1. BaMgCu₂Si₂ [P-3m1]: optB88-vdW mean density of states in a window of roughly ±0.4 eV centred on E_F 0.472 states/eV per atom
2. Sc₄SiTe₃ [P2/c], S(Te) defect (site 1 of 3), 1 out of 12: r2SCAN+SOC mean density of states in a window of roughly ±0.4 eV centred on E_F 0.453 states/eV per atom
3. AuNi₅Se₈ [F-43m], Vac(Se)× defect (next to 1 Au and 3 Ni), 28 atoms/cell: HSE06 mean density of states in a window of roughly ±0.4 eV centred on E_F 0.402 states/eV per atom
4. IrWO₅ [Amm2], Vac(O)× defect (next to 1 Ir and 1 W), 28 atoms/cell: mBEEF mean density of states in a window of roughly ±0.4 eV centred on E_F 0.317 states/eV per atom
5. Zr₄CoNi₃ [Pmm2], Y(Zr) defect (next to 4 Co and 3 Ni), 1 out of 16: HSE06 mean density of states in a window of roughly ±0.4 eV centred on E_F 0.584 states/eV per atom
6. CaZn4Si3 [P4/mmm], neutral Zn vacancy, 32-atom cell: HSE06 mean density of states in a window of roughly ±0.4 eV centred on E_F 0.188 states/eV per atom
7. Ca4PdAu2Ag [R-3m], neutral Pd vacancy, 32-atom cell: HSE06 mean density of states in a window of roughly ±0.4 eV centred on E_F 0.496 states/eV per atom
8. MgLa₂CBi [P4/mmm]: PBEsol mean density of states in a window of roughly ±0.4 eV centred on E_F 0.467 states/eV per atom
9. ordered AlAs₀.₅Sb₀.₅ [Cm], Bi(Sb) defect (site 1 of 3), 1 out of 8: PBEsol mean density of states in a window of roughly ±0.4 eV centred on E_F 0.328 states/eV per atom
10. Ta2Ru5Co [P4/mmm], neutral Ru vacancy (next to 8 Ru and 4 Ta), 32-atom cell: r2SCAN mean density of states in a window of roughly ±0.4 eV centred on E_F 1.058 states/eV per atom
11. AgAl₇ [R-3m], Vac(Al)× defect (site 2 of 4), 32 atoms/cell: mBEEF mean density of states in a window of roughly ±0.4 eV centred on E_F 0.365 states/eV per atom
12. AuSnSb [F-43m]: LDA (remark: doubtful) mean density of states in a window of roughly ±0.4 eV centred on E_F 0.483 states/eV per atom
13. V₂CrB₆ [P6/mmm], Ta(V) defect, 1 out of 12: r2SCAN mean density of states in a window of roughly ±0.4 eV centred on E_F 0.373 states/eV per atom, spin polarisation in the vicinity of the Fermi level 1.21 %, net spin magnetisation per cell 9.515 μ_B, maximum site-projected spin moment 1.968 μ_B
14. In2SnGeTe4 [P2/m], Bi substituting for Te (next to 2 Ge, 3 In and 1 Sn), 6.25% Bi: rev-vdW-DF2 mean density of states in a window of roughly ±0.4 eV centred on E_F 0.443 states/eV per atom
15. tistarite (Ti₂O₃): HSE06 mean density of states in a window of roughly ±0.4 eV centred on E_F 0.009 states/eV per atom
16. Bi₃Se₄ [R-3m]: rVV10 mean density of states in a window of roughly ±0.4 eV centred on E_F 0.410 states/eV per atom
17. Mg₃Ir₂ZnSi₂ [P3m1]: r2SCAN mean density of states in a window of roughly ±0.4 eV centred on E_F 0.245 states/eV per atom
18. Sc₃CAs [Cmcm], La(Sc) defect (14-fold site), 8.33% La doping: PBEsol mean density of states in a window of roughly ±0.4 eV centred on E_F 0.786 states/eV per atom
19. Sr₄Zn [Pm-3m], Ga(Zn) defect, 1 out of 8: r2SCAN mean density of states in a window of roughly ±0.4 eV centred on E_F 1.253 states/eV per atom
20. Ta₃WMo₂N₄ [P4mm], Vac(Mo)× defect (5-fold site), 40 atoms/cell: MS-PBEl mean density of states in a window of roughly ±0.4 eV centred on E_F 0.369 states/eV per atom
21. HfTi₄C₂N₃ [R3m], P(C) defect (next to 6 Ti), 1 out of 8: PBEsol mean density of states in a window of roughly ±0.4 eV centred on E_F 0.336 states/eV per atom
22. IrSn2 [Fm-3m], Mg substituting for Sn, 1 in 16: PBEsol mean density of states in a window of roughly ±0.4 eV centred on E_F 0.468 states/eV per atom
23. Mg₂HfZrRh₂Ga₂ [P-4m2]: HSE06 mean density of states in a window of roughly ±0.4 eV centred on E_F 0.354 states/eV per atom
24. TaW₃S₂Se₆ [P-6m2], Sb(Se) defect (site 2 of 3), 4.17% Sb doping: mBEEF mean density of states in a window of roughly ±0.4 eV centred on E_F 0.290 states/eV per atom
25. Co₃NiSi₈ [P4/mmm]: r2SCAN mean density of states in a window of roughly ±0.4 eV centred on E_F 0.262 states/eV per atom
26. Ag₄Zn₂Al [Cmmm], Si(Al) defect, 1 out of 4: LDA (remark: doubtful) mean density of states in a window of roughly ±0.4 eV centred on E_F 0.268 states/eV per atom
27. Y4Ru3Rh [P4/mmm]: HSEsol mean density of states in a window of roughly ±0.4 eV centred on E_F 0.468 states/eV per atom
28. Mg7Au2In [I4/mmm], neutral Mg-on-Au antisite, 50-atom cell: sX-LDA mean density of states in a window of roughly ±0.4 eV centred on E_F 0.337 states/eV per atom
29. Sr₅Au₂Sn₅ [C2/m], Vac(Sr)× defect (next to 1 Au, 8 Sn and 5 Sr), 36 atoms/cell: r2SCAN mean density of states in a window of roughly ±0.4 eV centred on E_F 0.539 states/eV per atom
30. YAg2Al [Fm-3m]: PBEsol (remark: doubtful: the k-mesh, or the interpolation on it, may be too coarse) mean density of states in a window of roughly ±0.4 eV centred on E_F 0.459 states/eV per atom
31. Y₆RhTe₂ [P31m], Teᵢ× defect, 27 atoms/cell: r2SCAN+SOC mean density of states in a window of roughly ±0.4 eV centred on E_F 0.741 states/eV per atom
32. La₂Cr₂CSi₂ [I4/mmm], Vac(Cr)× defect, 35 atoms/cell: HSE06 mean density of states in a window of roughly ±0.4 eV centred on E_F 0.359 states/eV per atom